Simulation summary

Crystal & Symmetry & Functional & Theoretical bandgap energy [eV] \\
\hline
O6Sc3Y & R-3 & HSE12s & 6.30 \\